GeSb2SeTe3, two-dimensional crystal, uniaxial strain of +1% parallel to the shortest primitive vector / PBEsol (remark: doubtful) / ionization potential 5.82 eV
In2SeS, sheet / PBEsol (remark: doubtful) / ionization potential 6.31 eV
MoSeTe, two-dimensional crystal / HSE06 (remark: doubtful) / ionization potential 5.89 eV
Sb2Se3, two-dimensional crystal, +2% in-plane biaxial strain / PBE / ionization potential 5.27 eV
Sb2Se2Te, two-dimensional crystal / HSE06 (remark: doubtful) / ionization potential 5.86 eV
W2MoS4Se2, two-dimensional crystal, +4% in-plane biaxial strain / RPBE (remark: doubtful) / ionization potential 5.58 eV
GeTe, sheet / WC / ionization potential 4.09 eV
BiSb3Te6, sheet / PBE (remark: doubtful: the k-points may have missed a band edge, or a crossing of bands) / ionization potential 5.01 eV